Calculated properties

ωB97M-V/SMD//B3LYP-D4 with no outer waters gives aqueous [Bi(C2O4)(H2O)6]⁺ (square antiprismatic, singlet, ligand bound by 2 carboxyl O; ligand, in any protonation state: oxalate) an intrinsic atomic orbital charge on Bi of 1.81 e, an intrinsic atomic orbital charge on the oxalate ligand of -1.52 e, a mean intrinsic atomic orbital charge per water ligand of 0.12 e and an intrinsic atomic orbital charge on the most positive H of 0.433 e.

ωB97M-V/SMD//B3LYP-D4 with no outer waters predicts that [BiF3(H2O)2](aq) (distorted square pyramidal, singlet) has an intrinsic atomic orbital charge on Bi of 1.90 e, a mean intrinsic atomic orbital charge per F ligand of -0.70 e, a mean intrinsic atomic orbital charge per water ligand of 0.10 e and an intrinsic atomic orbital charge on the most positive H of 0.427 e.

ωB97M-V/SMD//B3LYP-D4 with no outer waters gives aqueous [BiF2(OH)(H2O)2] (distorted square pyramidal, singlet) an intrinsic atomic orbital charge on Bi of 1.82 e, a mean intrinsic atomic orbital charge per F ligand of -0.72 e, an intrinsic atomic orbital charge on the hydroxide ligand of -0.57 e, a mean intrinsic atomic orbital charge per water ligand of 0.09 e and an intrinsic atomic orbital charge on the most positive H of 0.427 e.

ωB97M-V/SMD//B3LYP-D4 with no outer waters predicts that [Bi(C5H7O2)(H2O)6]2+ in water (square antiprismatic, singlet, ligand bound by 2 carbonyl O; ligand, in any protonation state: acetylacetonate) has an intrinsic atomic orbital charge on Bi of 1.80 e, an intrinsic atomic orbital charge on the acetylacetonate ligand of -0.49 e, a mean intrinsic atomic orbital charge per water ligand of 0.11 e and an intrinsic atomic orbital charge on the most positive H of 0.433 e.